Simulation summary

The (101) surface of Y2Rh2Au (P4/mbm) (10.1 Å film) was studied in r2SCAN, where its ⟨dNN⟩ equals 2.694 angstrom, its slab thickness d between the centres of the outermost atoms equals 9.209 angstrom and its shortest interatomic distance equals 2.558 angstrom.
Within HSE06, AlInSc2N4 (110) (P4/mmm, #123) (6.7 Å thin film) is found to have a ⟨dNN⟩ of 2.086 angstrom, a slab thickness d between the centres of the outermost atoms of 4.670 angstrom and a shortest interatomic distance of 1.917 angstrom.
The (110) surface of Sc3AgIn2 (P4/mmm) (7.1 Å film) was studied in r2SCAN, where its ⟨dNN⟩ equals 2.982 angstrom, its slab thickness d between the centres of the outermost atoms equals 5.002 angstrom and its shortest interatomic distance equals 2.773 angstrom.
A sheet of PbBi2S4 (R-3m) (1 layer) was studied in r²SCAN+rVV10, where its ⟨dNN⟩ equals 2.820 angstrom, its thickness excluding van der Waals radii equals 10.09 angstrom and its cell length a equals 4.052 angstrom.
Within r2SCAN, Au4Ca5Ge (110) (P4/mmm, #123) (5.0 Å thin film) is found to have a ⟨dNN⟩ of 2.934 angstrom, a slab thickness d between the centres of the outermost atoms of 2.816 angstrom and a shortest interatomic distance of 2.921 angstrom.
ZnCu2SiO4 (010) (C2/m, #12) (7.0 Å thin film) was studied in HSE06, where its ⟨dNN⟩ equals 1.798 angstrom, its slab thickness d between the centres of the outermost atoms equals 6.293 angstrom and its shortest interatomic distance equals 1.596 angstrom.
InTi2Hf3 (010) (Cmmm, #65) (6.6 Å thin film) was studied in r2SCAN, where its ⟨dNN⟩ equals 2.984 angstrom, its slab thickness d between the centres of the outermost atoms equals 4.394 angstrom and its shortest interatomic distance equals 2.950 angstrom.
Within r2SCAN, the (11-20) surface of BaIrGaO6 (P312) (10.4 Å film) is found to have a ⟨dNN⟩ of 1.930 angstrom, a slab thickness d between the centres of the outermost atoms of 11.07 angstrom and a shortest interatomic distance of 1.686 angstrom.
The (10-10) surface of AuZn5 (P-62m) (16.5 Å film) was studied in r2SCAN, where its ⟨dNN⟩ equals 2.641 angstrom, its slab thickness d between the centres of the outermost atoms equals 14.85 angstrom and its shortest interatomic distance equals 2.528 angstrom.
Within r²SCAN+rVV10, a nanosheet of CuTlSe (P4/nmm, #129) (1-layer-thick film) is found to have a ⟨dNN⟩ of 2.719 angstrom.
A nanosheet of TaSSe (R3m, #160) (1-layer-thick film) was studied in r²SCAN+D3(BJ), where its ⟨dNN⟩ equals 2.511 angstrom, its thickness excluding van der Waals radii equals 3.208 angstrom and its cell length a equals 3.393 angstrom.
A slab model of the (100) surface of AlRu4Ti3 (roughly 9 Å in thickness, a {110} face of the cubic parent, outermost aluminum substituted with gallium) was studied in PBEsol, where its ⟨dNN⟩ equals 2.534 angstrom, its thickness excluding van der Waals radii equals 6.578 angstrom and its shortest interatomic distance between a substituted site and the remainder of the film equals 2.607 angstrom.
HgPb2S3 (010) (C2/m, #12) (14.8 Å thin film) was studied in HSE06, where its ⟨dNN⟩ equals 2.570 angstrom, its slab thickness d between the centres of the outermost atoms equals 12.25 angstrom and its shortest interatomic distance equals 2.385 angstrom.
Within r2SCAN, In3Te (11-20) (R-3m, #166) (6.2 Å thin film) is found to have a ⟨dNN⟩ of 3.015 angstrom, a slab thickness d between the centres of the outermost atoms of 4.579 angstrom and a shortest interatomic distance of 2.981 angstrom.
Ag5F4Br (100) (I4/m, #87) (3.9 Å thin film) was studied in HSE06, where its ⟨dNN⟩ equals 2.318 angstrom, its slab thickness d between the centres of the outermost atoms equals 3.325 angstrom and its shortest interatomic distance equals 2.206 angstrom.
Within r2SCAN, ZnCuBa2 (110) (Amm2, #38) (9.8 Å thin film) is found to have a ⟨dNN⟩ of 2.881 angstrom, a slab thickness d between the centres of the outermost atoms of 8.402 angstrom and a shortest interatomic distance of 2.490 angstrom.
Within PBEsol, NiLa2 (110) (C2/m, #12) (14.0 Å thin film) (remark: doubtful: the cells may differ in a second way, such as a distortion that only some of them made, so their differences needn't come from the stated change) is found to have a ⟨dNN⟩ of 2.647 angstrom, a slab thickness d between the centres of the outermost atoms of 12.57 angstrom and a shortest interatomic distance of 2.513 angstrom.
Within PBEsol, the (100) surface of Ca2CdSbBi (Cmc21) (4.7 Å film) is found to have a ⟨dNN⟩ of 2.930 angstrom, a slab thickness d between the centres of the outermost atoms of 3.428 angstrom and a shortest interatomic distance of 2.847 angstrom.
Within r2SCAN, Ir3Ta (0001) (R-3m, #166) (4.5 Å thin film) is found to have a ⟨dNN⟩ of 2.583 angstrom, a slab thickness d between the centres of the outermost atoms of 2.094 angstrom and a shortest interatomic distance of 2.583 angstrom.
Within r2SCAN, Pd2ZrBaSb2 (11-20) (P-3m1, #164) (6.8 Å thin film) is found to have a ⟨dNN⟩ of 2.823 angstrom, a slab thickness d between the centres of the outermost atoms of 5.109 angstrom and a shortest interatomic distance of 2.656 angstrom.
Within r2SCAN, SnIr2Sc3 (101) (P4/mmm, #123) (9.0 Å thin film) is found to have a ⟨dNN⟩ of 2.720 angstrom, a slab thickness d between the centres of the outermost atoms of 7.906 angstrom and a shortest interatomic distance of 2.584 angstrom.
The (100) surface of MgPb2SSe2 (Imm2) (8.1 Å film) was studied in r2SCAN, where its ⟨dNN⟩ equals 2.633 angstrom, its slab thickness d between the centres of the outermost atoms equals 6.935 angstrom and its shortest interatomic distance equals 2.411 angstrom.
Within r2SCAN, Ga4MgSr (11-20) (P-6m2, #187) (6.6 Å thin film) is found to have a ⟨dNN⟩ of 2.744 angstrom, a slab thickness d between the centres of the outermost atoms of 4.681 angstrom and a shortest interatomic distance of 2.573 angstrom.
The (100) surface of RbLi2F3 (I4/mmm) (3.8 Å film) was studied in HSE06, where its ⟨dNN⟩ equals 1.974 angstrom, its slab thickness d between the centres of the outermost atoms equals 2.090 angstrom and its shortest interatomic distance equals 1.791 angstrom.